First-principles data

crystal & space group & case & functional & density of states within about 0.2 eV of the Fermi energy [states/eV per atom] \\
\hline
tin zinc antimonide (SnZn$_{2}$Sb$_{2}$) & I4cm, #108 & (100) face, 12.5 Å film & PBEsol & 0.327 \\
Sc$_{3}$IrGa$_{5}$ intermetallic & P$\bar{6}$2m, #189 & (10$\bar{1}$0) face, 22.8 Å film & r2SCAN & 0.433 \\
CaMgPt2Al2 & P-3m1 & (10-10) surface, 3.8 Å film & LDA & 0.537 \\
hafnium arsenide (Hf$_{2}$As) & P$\bar{6}$2m, #189 & (10$\bar{1}$0) face, 6.2 Å film & TASK & 0.474 \\